{"formula": "AgAu4Ga3Sr2", "sg": "C222", "case": "zinc at the gallium position (Zn_{Ga}) (4-fold site), 1 out of 9", "xc": "r2SCAN", "density of states within about 0.4 eV of the Fermi energy [states/eV per atom]": 0.389}
{"formula": "ordered W1.5Mo1.5CrN4", "sg": "P3m1", "case": "carbon at the nitrogen position (C_{N}) (site 8 of 8), 12.5% C-doped", "xc": "HSE06", "density of states within about 0.4 eV of the Fermi energy [states/eV per atom]": 0.328}
{"formula": "OSn", "case": "nitrogen at the oxygen position (N_{O}) in a sheet, 25% N-doped", "xc": "PBEsol", "density of states within about 0.4 eV of the Fermi energy [states/eV per atom]": 0.437}
{"formula": "Al4Mn3", "sg": "I4/mmm", "case": "zinc at the manganese position (Zn_{Mn}) (8-fold site), 1 out of 15", "xc": "r2SCAN", "remark": "doubtful: the cells may be in different spin or electronic states, so their differences needn't come from the stated change", "density of states within about 0.4 eV of the Fermi energy [states/eV per atom]": 0.510, "electron spin polarization in an energy window around E_F [%]": -40.49, "net magnetic moment of the simulation cell (spin only) [Bohr magnetons]": 42.67}